Computed values

At the r²SCAN+rVV10 level, Bi2Te2Se(0001)/trigonal Si3N4(10-10) shows an interfacial work of separation of 0.736 J m⁻², a minimum distance across the interface d_min of 2.17 Å and an interfacial dipole of -0.178 eV.

At the r²SCAN+rVV10 level, Cr(110) on top of polar orthorhombic hafnia-structured ZrO2(110) (remark: this method failed a lab check: a work of adhesion's change between two substrates) shows an interfacial work of separation of 2.23 J m⁻², a work of adhesion (limited to the metal's work of cohesion) of 2.23 J m⁻² and a Young–Dupré contact angle of 107 degrees.

At the r²SCAN+rVV10 level, CaCN2(11-20)/GaAs(110) shows an interfacial work of separation of 0.860 J m⁻², a minimum distance across the interface d_min of 2.04 Å and an interfacial dipole of -1.97 eV.

According to r²SCAN+rVV10, Ti2InN(0001)/Ba2MgWO6(110) (remark: this method failed a lab check: work of separation) has an interfacial work of separation of 2.28 J m⁻².

According to r²SCAN+rVV10, In(110)/RuO2(100), lattice match 2 has an interfacial work of separation of 1.62 J m⁻², a minimum distance across the interface d_min of 2.05 Å and a V_CPD of -1.71 eV.

According to r²SCAN+rVV10, Ba2CaWO6(101)/CaI2(0001) has an interfacial work of separation of 0.281 J m⁻², a minimum distance across the interface d_min of 3.27 Å and an interfacial dipole of -0.194 eV.

According to r²SCAN+rVV10, P4/mbm Nb3Si2(110) on R3m GeTe(11-20) (remark: this method failed a lab check: work of separation) has an interfacial work of separation of 2.39 J m⁻².

At the r²SCAN+rVV10 level, Pt(111) on top of polar orthorhombic hafnia-structured ZrO2(110) (remark: this method failed a lab check: a work of adhesion's change between two substrates) shows an interfacial work of separation of 1.63 J m⁻², a work of adhesion (limited to the metal's work of cohesion) of 1.63 J m⁻² and a Young–Dupré contact angle of 103 degrees.

According to r²SCAN+rVV10, La2O2Te(101)/AlAs(110) has an interfacial work of separation of 0.368 J m⁻², a minimum distance across the interface d_min of 3.15 Å and an interfacial dipole of -1.08 eV.

At the r²SCAN+rVV10 level, tetragonal ZrO2(101)/ZnSnSb2(101) shows an interfacial work of separation of 0.590 J m⁻², a minimum distance across the interface d_min of 1.89 Å and an interfacial dipole of -0.0562 eV.

At the r²SCAN+rVV10 level, Sr(0001)/Cs2HgO2(001) (remark: this method failed a lab check: work of separation) shows an interfacial work of separation of 0.454 J m⁻².

At the r²SCAN+rVV10 level, K2S(111)/CdTe(110) shows an interfacial work of separation of 0.166 J m⁻², a minimum distance across the interface d_min of 3.40 Å and an interfacial dipole of -0.818 eV.